{"compound": "cubic ScTaRuIr", "space_group": "F-43m", "system": "neutral V_Ta defect, 32-atom supercell", "method": "r2SCAN meta-GGA", "mean outward relaxation of the nearest neighbours around the defect [Å]": 0.123, "maximum host-atom displacement [Å]": 0.150}
{"compound": "rhombohedral InGa₃Te₂Se₂", "space_group": "R3m", "system": "neutral V_In defect, 32-atom supercell", "method": "r2SCAN+D3(BJ)", "mean outward relaxation of the nearest neighbours around the defect [Å]": -0.082, "maximum host-atom displacement [Å]": 0.638}